DFT results

crystal  space group  theory  unscreened Drude plasma frequency ħω_p [eV]  lowest bare plasma energy over all polarisations [eV]  lowest plasmon energy [eV]  plasmonic figure of merit −ε′/ε″ at 633 nm  solar absorptance of an opaque sample [%]  daylight transmittance of a 10 nm film [%]
tetragonal Ba₂AgZn₃Al₄  P4̄m2, No. 115  r2SCAN  4.69  3.99  11.07  0.10  38  26